DFT results

## Ga2RaTe4 in I422, No. 97
r²SCAN, of the electrons alone, at long wavelengths results
Δn: 0.386
refraction index: 2.691

## Na2Nb3O9Rb in Pmc21, No. 26
r²SCAN, of the electrons alone, at long wavelengths results
Δn: 0.162
refraction index: 2.202